| formula | space group | system | functional | remark | result |
|---|---|---|---|---|---|
| NbTi$_{2}$Te$_{6}$ | C2/m | two-dimensional crystal, 2-layer | MS-PBEl | - | mean density of states in a window of roughly ±0.2 eV centred on E$_{F}$ 0.543 states/eV per atom |
| Li$_{3}$UO$_{4}$ (1 0 0) | I4/mmm | t$_{film}$ = 8.9 Å | DFT-HSE06 | doubtful: the result may owe much to the strain of another method's geometry | ionization potential (IP) 3.45 eV |
| fluorite PuO$_{2}$ | - | - | r²SCAN-L | doubtful | mean density of states in a window of roughly ±0.4 eV centred on E$_{F}$ 0.806 states/eV per atom; spin polarisation near the Fermi level 99.99 % |
| BaPtSi3 | I4mm | (100) surface, 6.6 Å film | DFT-HSE06 | - | workfunction 3.68 eV |
| Ca$_{2}$AuZn$_{4}$Si$_{3}$ | P$\bar{4}$m2 | neutral Si-site vacancy (VSi) (8-fold site), pure-element reservoirs, 30-atom supercell | DFT-PBEsol | - | defect formation enthalpy ΔH$_{f}$ 1.44 eV |
| Sr$_{2}$PdGa$_{3}$ | P$\bar{6}$m2 | - | PET-MAD-S 1.6 (machine-learned potential) | - | heat of formation -0.68 eV atom⁻¹ |
| ordered KNa$_{1.5}$Li$_{0.5}$NiO$_{2}$ | C222 | - | DFT-HSE06 | - | largest on-site spin moment 0.920 μB; energy of mixing ΔE$_{mix}$ (reference states: KNa$_{2}$NiO$_{2}$ and KLi$_{2}$NiO$_{2}$, both in space group I4/mmm) 11.40 meV per atom |
| Hf$_{3}$Ti$_{4}$C$_{2}$N$_{5}$ | R3m | Zr incorporated on the Hf sublattice (ZrHf) (site 2 of 3), 16.7% Zr doping | DFT-r2SCAN | - | a-axis length 3.121 angstrom; cell length c 53.21 angstrom; mean distance between the dopant and its 6 nearest neighbours 2.251 angstrom; relative change in mean atomic volume 0.230 % |
| YAgHfS$_{4}$ | Imma | neutral Y-site vacancy (VY), pure-element reservoirs, 28-atom supercell | DFT-PBEsol | - | defect formation enthalpy ΔH$_{f}$ 8.36 eV |
| CdHgS2 | P3m1 | (11-20) surface, 4.1 Å film | HSE12s | - | theoretical smallest direct gap 2.757 eV |
| Nb$_{6}$PtAl | Pm$\bar{3}$ | Ga incorporated on the Al sublattice (GaAl), 1 out of 4 | DFT-HSE06 | - | ΔE$_{sub}$ 0.01 eV |
| ordered SnSe$_{0.25}$S$_{0.75}$ | Cm | - | DFT-HSE06 | doubtful: it includes the strain energy of another functional's geometry | energy of mixing ΔE$_{mix}$ (reference states: SnSe and SnS, both in space group Cmcm) -0.741 meV per atom |
| Ni$_{4}$Zn | - | thin film exposing the (110) face, thickness ≈ 12 Å, indexed as {210} in the underlying cubic cell, Pt substituted for the outermost Ni | DFT-PBEsol | - | theoretical band gap 0.00 eV |
| La$_{3}$Au$_{8}$In$_{3}$ | C2/m | neutral Au-site vacancy (VAu) (6-fold site), pure-element reservoirs, 28-atom supercell | DFT-PBEsol | - | defect formation enthalpy ΔH$_{f}$ 0.92 eV |
| AuAg (10$\bar{1}$1) | P$\bar{3}$m1 | t$_{film}$ = 9.6 Å | DFT-r2SCAN | - | mean density of states in a window of roughly ±0.2 eV centred on E$_{F}$ 0.269 states/eV per atom |
| TaPt2S2Se4 | Cm | - | TASK | - | mean density of states in a window of roughly ±0.4 eV centred on E$_{F}$ 0.358 states/eV per atom |